Calculated properties

Al2GaP2Sb (space group I-4m2, #119) was studied in PET-MAD-S 1.6+D3(BJ) (machine-learned potential), where its min. optical phonon freq. at Γ (imag. as negative) equals 78.54 cm^-1.